First-principles data

RPBE on r2SCAN geometries run on TiSi2 in Cmcm, Ge on Si's site, the lowest of the inequivalent sites (remark: not checked against measurements) finished: heat of solution of germanium (references: bulk Ge and bulk Si) = 0.35 eV
PBEsol on r2SCAN geometries run on AuAl2 in Fm-3m, Ni on Al's site, rich limits set by the pure elements or spontaneous vacancies, ignoring other compounds (remark: not checked against measurements) finished: solution energy of Ni under Au-rich conditions, relative to bulk Ni = 0.53 eV, solution energy of Ni under Al-rich conditions, relative to bulk Ni = 1.20 eV
optB86b-vdW on r2SCAN geometries run on Ni2Si in Pnma, Ir on Si's site (remark: not checked against measurements) finished: heat of solution of iridium (references: bulk Ir and bulk Si) = 2.52 eV
RPBE on r2SCAN geometries run on amorphous NbN with one added Ge atom, relaxed from the largest voids, mean over sites (remark: not checked against measurements; a learned potential made the glass; the glass settled further at some sites) finished: solution energy with bulk germanium as the reference state = 1.33 eV
r²SCAN run on TiB2 in P6/mmm, Ca on Ti's site (remark: not checked against measurements; may not be converged with the cell's size) finished: heat of solution of calcium (references: bulk Ca and bulk Ti) = 4.08 eV
r²SCAN run on V2N in P-31m, Zn on V's site, rich limits set by the pure elements or spontaneous vacancies, ignoring other compounds (remark: not checked against measurements) finished: solution energy of Zn under V-rich conditions, relative to bulk Zn = 2.66 eV, solution energy of Zn under N-rich conditions, relative to bulk Zn = 1.02 eV
DD-PBE0 on r2SCAN geometries run on an extra Ir atom in amorphous SiO2 with one OH group to six Si, charge +3, Fermi level at mid-gap, mean over cells' lowest sites (remark: not checked against measurements; the glass is a bond-switching model) finished: solution energy with a gas-phase Ir atom as reference = 2.40 eV
optB86b-vdW on r2SCAN geometries run on NbSi₂ in P6₂22, osmium replacing niobium (remark: not checked against measurements) finished: heat of solution of osmium (references: bulk Os and bulk Nb) = 1.28 eV
r2SCAN+rVV10 on r2SCAN geometries run on interstitial Be in a-SiN:H with 20 at.% H, charge +1, Fermi level at mid-gap, mean over cells' lowest sites (remark: not checked against measurements; the glass is a bond-switching model; an electronic state is unsure; the glass settled further in some cells; the guest binds to a flaw of the glass in some cells) finished: solution energy with bulk beryllium as the reference state = 0.09 eV, solution energy with a gas-phase Be atom as reference = -3.79 eV
PBEsol on r2SCAN geometries run on W₂C in P3̄1m, scandium replacing tungsten, rich limits set by the pure elements or spontaneous vacancies, ignoring other compounds (remark: not checked against measurements) finished: solution energy of Sc under W-rich conditions, relative to bulk Sc = -1.48 eV, solution energy of Sc under C-rich conditions, relative to bulk Sc = -1.58 eV
optB86b-vdW on r2SCAN geometries run on Ta₂C in P3̄m1, interstitial zinc atom (remark: not checked against measurements) finished: E_sol(Zn) vs. bulk Zn = 4.60 eV
r²SCAN run on RuSi in Pm-3m, W on Si's site, rich limits set by the pure elements or spontaneous vacancies, ignoring other compounds (remark: not checked against measurements; may not be converged with the cell's size) finished: solution energy of W under Ru-rich conditions, relative to bulk W = 2.56 eV, solution energy of W under Si-rich conditions, relative to bulk W = 2.83 eV
RPBE on r2SCAN geometries run on WC in P6̄m2, rhodium replacing carbon (remark: not checked against measurements) finished: solution energy of Rh relative to bulk Rh and diamond = 7.26 eV
r²SCAN run on MoC in P6̄m2, vanadium replacing molybdenum, rich limits set by the pure elements or spontaneous vacancies, ignoring other compounds (remark: not checked against measurements) finished: solution energy of V under Mo-rich conditions, relative to bulk V = 0.04 eV, solution energy of V under C-rich conditions, relative to bulk V = -0.39 eV
HSE06 on r2SCAN geometries run on amorphous Zn₂SiO₄ with one added Mg atom, charge +2, Fermi level at mid-gap, mean over cells' lowest sites (remark: not checked against measurements; a learned potential made the glass) finished: solution energy with a gas-phase Mg atom as reference = -5.99 eV
RPBE on r2SCAN geometries run on WN in Pm3̄m, cadmium replacing nitrogen (remark: not checked against measurements) finished: solution energy of Cd relative to bulk Cd and N₂ = 5.17 eV